DFT results

| formula | space group | theory | result |
|---|---|---|---|
| Zn2Pt5Cu | I4/mmm | PET-OMAD-S (machine-learned potential) | softest optical mode frequency at q = 0 (negative if unstable) 41.25 cm-1 |
| rhombohedral Au5Pb | R32, rhombohedral | hybrid DFT (HSE06) | calculated energy gap 0.00 eV |